compound, symmetry, theory, result, observed
AlCdGe3Si3AsSe, "R3m, #160", r2SCAN, density 4.24 g/cm³; cohesive energy 3.68 eV/atom; states at Fermi level 0.155 per eV per atom, -
ScFeF5, "C2/c, #15", r²SCAN+U, density 3.46 g/cm³; energy above competing phases 37 meV/atom, -
germanium(II) selenide, "C2/m, #12", r²SCAN+rVV10, density 4.57 g/cm³; energy above competing phases 80 meV/atom; cohesive energy 3.54 eV/atom; states at Fermi level 0.05 per eV per atom, "GeSe (Pnma): cohesive energy = 642 kJ/mol (heats of formation); GeSe (orthorhombic, Pnma): density = 5.6 g/cm³ (298 K)"
AlTb2, "Pnma, #62", r2SCAN, density 7.19 g/cm³; states at Fermi level 0.77 per eV per atom, -
Al7O3N5, "R3m, #160", r2SCAN, density 3.41 g/cm³; energy above competing phases 84 meV/atom; cohesive energy 5.95 eV/atom, "Al7O3N5 (21R, R-3m): density = 3.316 g/cm³ (calculated from lattice parameters)"
Zr2TaNb6Pb, Pmma, PBEsol, density 9.85 g/cm³; states at Fermi level 1.22 per eV per atom, -
SnSr2, "Pnma, #62", r2SCAN, density 4.25 g/cm³; energy above competing phases -65 meV/atom; cohesive energy 3.04 eV/atom, "density = 4.29 g/cm³ (NiSiTi type, X-ray diffraction)"
BeLaB3O7, "Pc, #7", r²SCAN+rVV10, density 4.81 g/cm³; cohesive energy 6.98 eV/atom, -
Tc8V6Nb17O16, "P4mm, #99", r2SCAN, density 8.00 g/cm³; energy above competing phases 67 meV/atom; cohesive energy 6.56 eV/atom; states at Fermi level 0.39 per eV per atom, -
SiSF8, "R3, #146", r²SCAN+rVV10, density 2.47 g/cm³; energy above competing phases 72 meV/atom; cohesive energy 4.04 eV/atom, -
CdMg2O3, "P-3m1, #164", r2SCAN, density 5.49 g/cm³; energy above competing phases 53 meV/atom; cohesive energy 4.52 eV/atom, -
NiCaBN, "P4/nmm, #129", r2SCAN, density 4.40 g/cm³; cohesive energy 5.41 eV/atom; states at Fermi level 0.117 per eV per atom, "density = 4.309 g/cm³ (tetragonal, from X-ray cell)"
SrSiTeO6, P312, r2SCAN, density 4.89 g/cm³; energy above competing phases 7 meV/atom; cohesive energy 5.16 eV/atom, -
Cu2LiSb, "I4/mmm, #139", r2SCAN, density 7.07 g/cm³; energy above competing phases 125 meV/atom; cohesive energy 3.12 eV/atom; states at Fermi level 0.11 per eV per atom, -
SbSe2, "C2/m, #12", r²SCAN+rVV10, density 5.64 g/cm³; energy above competing phases -2 meV/atom; cohesive energy 2.98 eV/atom, -
Tc2Zr13, "I4/m, #87", r2SCAN, density 7.02 g/cm³; energy above competing phases 47 meV/atom; cohesive energy 5.85 eV/atom; states at Fermi level 1.19 per eV per atom, -